Simulation summary

Q: What does LDA give for P42/nmc-phase Hf<sub>0.25</sub>Zr<sub>0.75</sub>O<sub>2</sub> whose cation sites are 12.5% Al and whose O sites are 3.12% vacant, the vacancies compensating the dopant (stress-free, one quasi-random Zr21Hf7Al4O62 cell) (remark: not checked against measurements; the tetragonal cell is distorted, and is tetragonal only on average)?
A: The ε<sub>∞</sub> (mean) is 5.17.

Q: What does PBEsol give for Mg- and Nb-codoped o-ZrO<sub>2</sub> (Pca2₁), Mg at 6.25% and Nb at 12.5% of the cation sublattice (stress-free, one quasi-random Zr26Nb4Mg2O64 cell) (remark: not checked against measurements)?
A: The ε<sub>∞</sub> (mean) is 5.62.

Q: What does HSE06 give for P42/nmc-phase Hf<sub>0.25</sub>Zr<sub>0.75</sub>O<sub>2</sub> whose cation sites are 6.25% Gd and whose O sites are 1.56% vacant, the vacancies compensating the dopant (stress-free, one quasi-random Zr23Hf7Gd2O63 cell) (remark: not checked against measurements)?
A: The ε<sub>∞</sub> (mean) is 4.60.

Task: estimate the r2SCAN result for Tb-doped polar orthorhombic ZrO<sub>2</sub> (Pca2₁) with Tb on 12.5% of cation sites and charge-compensating vacancies on 3.12% of O sites (stress-free, one quasi-random Zr28Tb4O62 cell) (remark: not checked against measurements; a more distorted form of the stress-free polar phase is lower).
Answer: ε<sub>∞</sub> (mean) 4.85

Q: What does r2SCAN+rVV10 give for Al- and P-codoped o-Hf<sub>0.5</sub>Zr<sub>0.5</sub>O<sub>2</sub> (Pca2₁), Al at 6.25% and P at 6.25% of the cation sublattice (stress-free, one quasi-random Hf14Zr14Al2P2O64 cell) (remark: not checked against measurements)?
A: The ε<sub>∞</sub> (mean) is 4.65.

Task: estimate the r2SCAN result for polar orthorhombic (Pca21) Hf0.5Zr0.5O2 with Sr on 6.25% of the cation sites and Nb on 12.5% of the cation sites (stress-free, one quasi-random Hf13Zr13Nb4Sr2O64 cell) (remark: not checked against measurements).
Answer: ε<sub>∞</sub> (mean) 4.99

Q: What does HSE06 give for tetragonal (P42/nmc) Hf0.5Zr0.5O2 with Y on 12.5% of the cation sites and Mo on 6.25% of the cation sites (stress-free, one quasi-random Hf13Zr13Y4Mo2O64 cell) (remark: not checked against measurements; the tetragonal cell is distorted, and is tetragonal only on average)?
A: The ε<sub>∞</sub> (mean) is 4.57.

Q: What does PBEsol give for polar orthorhombic (Pca21) ZrO2 with Y on 6.25% of the cation sites and Mo on 3.12% of the cation sites (stress-free, one quasi-random Zr29Y2MoO64 cell) (remark: not checked against measurements)?
A: The ε<sub>∞</sub> (mean) is 5.59.

Task: estimate the r2SCAN+rVV10 result for tetragonal (P42/nmc) HfO2 with N on 3.12% of the anion sites and H on 3.12% of the anion sites (stress-free, Hf32O60N2H2 cell) (remark: not checked against measurements).
Answer: ε<sub>∞</sub> (mean) 4.90

Task: estimate the LDA result for polar orthorhombic (Pca21) Hf0.25Zr0.75O2 with La on 12.5% of the cation sites and compensating vacancies on 3.12% of the O sites (stress-free, one quasi-random Zr21Hf7La4O62 cell) (remark: not checked against measurements; the polar phase is strongly distorted).
Answer: ε<sub>∞</sub> (mean) 5.31

Task: estimate the r2SCAN result for tetragonal P42/nmc HfO<sub>2</sub> in which N replaces 1.56% and H replaces 1.56% of the anions (stress-free, Hf32O62NH cell) (remark: not checked against measurements).
Answer: ε<sub>∞</sub> (mean) 4.81

Task: estimate the r2SCAN result for ZrO<sub>2</sub>, tetragonal, S.G. P42/nmc, cation sites 3.12% Ca and 3.12% W (stress-free, one quasi-random Zr30CaWO64 cell) (remark: not checked against measurements).
Answer: ε<sub>∞</sub> (mean) 5.04

Q: What does r2SCAN+rVV10 give for vacancy-compensated P21/c ZrO<sub>2</sub> with 12.5 cation% Al and 3.12% of the O sites empty (dopants filling adjacent cation layers in sequence, layer normal along c of the polar phase) (stress-free, Zr28Al4O62 cell) (remark: not checked against measurements; the monoclinic phase is strongly distorted)?
A: The ε<sub>∞</sub> (mean) is 4.61.

Task: estimate the PBEsol result for Sr- and Ta-codoped o-HfO<sub>2</sub> (Pca2₁), Sr at 6.25% and Ta at 12.5% of the cation sublattice (stress-free, one quasi-random Hf26Ta4Sr2O64 cell) (remark: not checked against measurements).
Answer: ε<sub>∞</sub> (mean) 5.21

Q: What does HSE06 give for Ba/Nb co-substituted ZrO<sub>2</sub> (monoclinic, P21/c) with cation fractions of 6.25% and 12.5%, respectively (stress-free, one quasi-random Zr26Nb4Ba2O64 cell) (remark: not checked against measurements; the monoclinic phase is strongly distorted)?
A: The ε<sub>∞</sub> (mean) is 4.57.

Task: estimate the PBEsol result for Tm-doped polar orthorhombic Hf<sub>0.5</sub>Zr<sub>0.5</sub>O<sub>2</sub> (Pca2₁) with Tm on 12.5% of cation sites and charge-compensating vacancies on 3.12% of O sites (stress-free, one quasi-random Hf14Zr14Tm4O62 cell) (remark: not checked against measurements).
Answer: ε<sub>∞</sub> (mean) 5.15

Q: What does PBEsol give for Hf<sub>0.5</sub>Zr<sub>0.5</sub>O<sub>2</sub>:Pr (18.8 cat%) in the monoclinic P21/c phase with compensating V_O on 4.69% of sites (stress-free, one quasi-random Hf13Zr13Pr6O61 cell) (remark: not checked against measurements)?
A: The ε<sub>∞</sub> (mean) is 4.94.

Task: estimate the PBEsol result for polar orthorhombic (Pca21) ZrO2 with Zn on 6.25% of the cation sites and Mo on 6.25% of the cation sites (stress-free, one quasi-random Zr28Zn2Mo2O64 cell) (remark: not checked against measurements).
Answer: ε<sub>∞</sub> (mean) 5.78